Calculated properties

HSE06 predicts that an As dangling bond (backed by one Al, one Ga and one In) with S in place of the As near the interface of Al2O3 on As-terminated In0.5Ga0.5As(001) (0.8 Å into the In0.5Ga0.5As from interface 2, the lower As-terminated (001) face of In0.5Ga0.5As against Al2O3) (remark: one site in one model; the defect moves or rebonds away from this site; not checked against measurements) has a passivation reaction energy (negative if exothermic) exchanging atoms with orthorhombic S8 and grey As (Fermi level at mid-gap of In0.5Ga0.5As) of -0.95 eV.